Crystal, System, Functional, Remark, Result
the reaction (CH3)3CNH2* → CH3C(CH2)(CH3)NH2* + H* on Mo(110) precovered with 10.7 CO per nm², 1.12 nm² cell, harmonic transition-state theory on r2SCAN+rVV10//rev-vdW-DF2, "the same calculation in rev-vdW-DF2 missed its lab check on clean surfaces' barriers; may be too fast, as any rise to the separated fragments isn't counted", log10(k_f/s⁻¹) at 200 °C 7.8; log10(k_f/s⁻¹) at 300 °C 8.1; log10(k_f/s⁻¹) at 400 °C 8.3
dissociation of adsorbed CH2CHCH into adsorbed CHCHCH and H on Ni/Si-terminated NiSi(010) (b < a < c setting), -, harmonic transition-state theory on optB88-vdW//rev-vdW-DF2, the same calculation in rev-vdW-DF2 missed its lab check on barriers, log10(k_f/s⁻¹) at 200 °C 4.2; log10(k_f/s⁻¹) at 300 °C 5.9; log10(k_f/s⁻¹) at 400 °C 7.1; base-10 logarithm of the per-site reverse rate constant in s⁻¹ at 300 °C and unit coverages 6.1
the reaction Ru(EtCp)2* → Ru(cyclo[C(CHCH3)CHCHCHCH])(EtCp)* + H* on Al-terminated RuAl(100) precovered with 1.2 (EtCp) per nm², 1.61 nm² cell, harmonic transition-state theory on rev-vdW-DF2, "this method missed its lab check on clean surfaces' barriers; the layer rearranges into a higher form than its reference, and a lower one may exist; the search may have missed a lower arrangement of the layer; may be too fast, as any rise to the separated fragments isn't counted", "log10(k_f/s⁻¹) at 200 °C -2.0; log10(k_f/s⁻¹) at 300 °C 0.5; log10(k_f/s⁻¹) at 400 °C 2.3; base-10 logarithm of the reaction probability per incident gas molecule at 300 °C, if not blocked by the layer -10.2"
reaction AlH3(N(CH3)3)* → AlH3* + N(CH3)3* on Rh(111) precovered with 2.5 Me-amd per nm², "1.57 nm² cell, Me-amd: N,N'-dimethylacetamidinate", harmonic transition-state theory on rev-vdW-DF2, "this method missed its lab check on clean surfaces' barriers; it may split as it lands; no saddle, and the path may rise further; may be too fast, as any rise to the separated fragments isn't counted", log10(k_f/s⁻¹) at 200 °C 3.4; log10(k_f/s⁻¹) at 300 °C 5.4; log10(k_f/s⁻¹) at 400 °C 6.8
*IrF3 → *IrF2 + *F over Ir(100), -, harmonic transition-state theory on rev-vdW-DF2, this method missed its lab check on barriers; further bonds break past the saddle, log10(k_f/s⁻¹) at 200 °C 9.7; log10(k_f/s⁻¹) at 300 °C 10.4; log10(k_f/s⁻¹) at 400 °C 10.8; base-10 logarithm of the per-site reverse rate constant in s⁻¹ at 300 °C and unit coverages 4.9
the reaction CHCN* → CH* + CN* on Al-terminated NiAl(100), -, harmonic transition-state theory on r2SCAN+rVV10//rev-vdW-DF2, the same calculation in rev-vdW-DF2 missed its lab check on barriers, log10(k_f/s⁻¹) at 200 °C -6.8; log10(k_f/s⁻¹) at 300 °C -3.3; log10(k_f/s⁻¹) at 400 °C -0.8; base-10 logarithm of the per-site reverse rate constant in s⁻¹ at 300 °C and unit coverages -1.6
reaction Ti(CH3)2Cp2* → Ti(CH3)Cp2* + CH3* on Si/Ti-terminated C54-TiSi2(131) (axes a < b < c), -, harmonic transition-state theory on rev-vdW-DF2, "this method missed its lab check on barriers; the barrier may be too low, as DFT didn't follow the whole path", log10(k_f/s⁻¹) at 200 °C 9.3; log10(k_f/s⁻¹) at 300 °C 10.1; log10(k_f/s⁻¹) at 400 °C 10.6; log10 of the reactive sticking coefficient at 300 °C 0.0
decomposition HCOOH* → HCO* + OH* at 1.8 (Cp) nm⁻² precoverage on Ru(10-15), cell cross-section 1.69 nm^2, harmonic transition-state theory on RPBE//rev-vdW-DF2, -, log10(k_f/s⁻¹) at 200 °C 7.3; log10(k_f/s⁻¹) at 300 °C 8.4; log10(k_f/s⁻¹) at 400 °C 9.1; base-10 logarithm of the per-site reverse rate constant in s⁻¹ at 300 °C and unit coverages 3.4
reaction Hf(N(CH3)2)3(NH3)* → Hf(HN(CH3)2)(N(CH3)2)2(NH2)* on Hf/N-terminated HfN(100), -, harmonic transition-state theory on optB88-vdW//rev-vdW-DF2, the same calculation in rev-vdW-DF2 missed its lab check on barriers, "log10(k_f/s⁻¹) at 200 °C 5.3; log10(k_f/s⁻¹) at 300 °C 6.8; log10(k_f/s⁻¹) at 400 °C 7.8; log10(k_−1/s⁻¹), reverse step, T = 300 °C 1.6"
reaction Cu(P(CH3)3)(Cp)* + H* → Cu(P(CH3)3)* + CpH* on Al-terminated θ-CuAl2(001) precovered with 16.4 H per nm², cell cross-section 1.83 nm^2, harmonic transition-state theory on RPBE//rev-vdW-DF2, "the surface itself rearranges; the layer rearranges into a higher form than its reference, and a lower one may exist; the barrier may be too high, as the path starts above the reactants' lowest state; may include a further rebuilding of the surface; DFT didn't follow the whole path; may be too fast, as any rise to the separated fragments isn't counted", log10 of the forward reaction rate per site in s⁻¹ at unit coverages and 200 °C 10.0; log10 of the forward reaction rate per site in s⁻¹ at unit coverages and 300 °C 10.7; log10 of the forward reaction rate per site in s⁻¹ at unit coverages and 400 °C 11.3